tetragonal chromium tin oxide (CrSn2O6) in #136 by PET-OMat-S (machine-learned potential) (remark: without LO-TO splitting) => highest Γ-point phonon frequency 715 cm-1
rhombohedral BaGe7P12 in #148 by MACE-MPA-0 (machine-learned potential) (remark: without LO-TO splitting) => highest Γ-point phonon frequency 363 cm-1
hexagonal intermetallic AgCo7 in #187 by SevenNet-l3i5 (machine-learned potential) (remark: without LO-TO splitting) => highest Γ-point phonon frequency 259 cm-1
CdZn5Ga4 in R-3m by DFT (PBEsol) (remark: without LO-TO splitting) => highest Γ-point phonon frequency 224 cm-1
rhombohedral scandium hafnium carbide (Sc5Hf3C8) in #166 by SevenNet-l3i5 (machine-learned potential) (remark: without LO-TO splitting) => highest Γ-point phonon frequency 684 cm-1
tetragonal uranium nickel silicide (UNi5Si3) in #123 by PET-OMat-S (machine-learned potential) (remark: without LO-TO splitting) => highest Γ-point phonon frequency 424 cm-1
tetragonal yttrium platinum germanide (YPt2Ge2) in #129 by CHGNet 0.3.0 (machine-learned potential) (remark: without LO-TO splitting) => highest Γ-point phonon frequency 202 cm-1
WPd12 in Im-3 by EAM (force field) (remark: without LO-TO splitting) => highest Γ-point phonon frequency 207 cm-1